Simulation summary

crystal  space group  system  method  migration barrier for interstitial Li along the easiest path, by a learned potential [eV]
MgCrF6  R-3  ion: Li, by: interstitial, directions: 1  a learned potential (on structures that it relaxed and DFT didn't)  0.78